ZnSe, point defect As_{Zn}, charge +1, no free-carrier scattering, 1e20 defects/cm³ by PBEsol (partly with r2SCAN force constants) + T-matrix and Boltzmann transport (remark: the same calculation in r2SCAN missed its lab check on dopants that give free carriers; the defect's scattering is probably a little low; from a small supercell, whose images affect the defect strongly) → phonon thermal conductivity at 200 K 15.6 W/m-K, phonon thermal conductivity at 400 K 8.60 W/m-K, phonon thermal conductivity at 600 K 5.81 W/m-K
densified amorphous SiO2, reaction Si-O + NH3 → Si-NH2 + H-O of one molecule with one Si-O bond, at one 1.62 Å bond picked as typical, with the attacked Si bonded to 4 O, and the leaving O to 2 Si at an angle of 137° to the bond by rev-vdW-DF2 on r2SCAN+rVV10 geometries (remark: not checked against measurements; the glass is a bond-switching model; other bonds change too) → energy of the molecular precursor state relative to the gas-phase molecule plus the empty glass 0.06 eV
Si2H6* dissociation into SiH3SiH2* and H* on Si-terminated NiSi2(111) with 9.5 preadsorbed Cl atoms per nm², 1.15 nm² cell by RPBE//rev-vdW-DF2 (remark: not checked against measurements; the surface itself rearranges; the layer rearranges into a higher form than its reference, and a lower one may exist) → reaction energy at infinite separation of the adsorbed species 1.64 eV
SiO2 on (001) silicon, added Al atom (bonded to 3 Si at 2.40 to 2.48 Å; 0.8 Å into the Si from the interface) at a Si dangling bond (backed by three Si, a model of the Pb1 centre) with Al in place of the Si (charge 0; 0.8 Å into the Si from the interface) in a stack by HSE06 (remark: one small model of the interface) → ground-state IAO charge of Al 0.17 e
a 4-atom W cluster on bare hexagonal La2O3(0001), lowest form found, unreacted with the surface by HSE06+D3(BJ)//r2SCAN+rVV10 (remark: the same calculation in r2SCAN+rVV10 missed its lab check) → E_b/n relative to isolated adatoms (positive = attractive) 2.66 eV, average binding energy per atom of the supported cluster, free-atom reference (positive = bound) 4.86 eV, binding energy relative to separate adsorbed clusters of 2 and 2 atoms (positive if bound) 4.86 eV
bare Al(111), reaction Et* → CH2=CH2* + H* (ligand's decomposition on a metal; following C2H6 → Et* + H), 1.10 nm² cell by r2SCAN+rVV10 (remark: not checked against measurements) → reaction energy 1.26 eV, ΔE_rxn, product at the best site found 1.05 eV
gaseous Si(NEtMe)(OMe)3, name: (ethylmethylamino)trimethoxysilane by binary-encounter-Bethe (BEB) theory on G0W0 levels//ωB97X-D3(BJ) (remark: not checked against measurements) → total cross section for ionization by electron impact at 10 eV 0.199 Å², total cross section for ionization by electron impact at 12 eV 0.802 Å², total cross section for ionization by electron impact at 15 eV 3.11 Å², total cross section for ionization by electron impact at 20 eV 9.06 Å², total cross section for ionization by electron impact at 30 eV 18.3 Å², total cross section for ionization by electron impact at 50 eV 26.3 Å²
α-Al2O3, Cl_{O}-Zn_{Al}, in its lowest form at each charge by r²SCAN (remark: not checked against measurements) → (+1/0) donor level above the valence band 0.18 eV, shift per unit pressure of the (+1/0) defect level measured from the valence band edge, E_T − E_V -6 meV/GPa, rate of change with pressure of E_C − E_T for the (+1/0) level 56 meV/GPa